Simulation summary

extra Si atom at an interstitial site near the SiO2/Si3N4 interface, depth 2.4 Å in a-Si3N4 from interface 1, q = +2: 2 N, 1 O and 1 Si neighbours, q = -2: 2 N and 1 Si neighbours | r²SCAN (remark: one site in one model; includes a wider rearrangement of the stack; the defect moves or rebonds away from this site; the same calculation in HSE06 missed its lab check) | transition level above valence band of amorphous Si3N4 (+1/0): 1.04 eV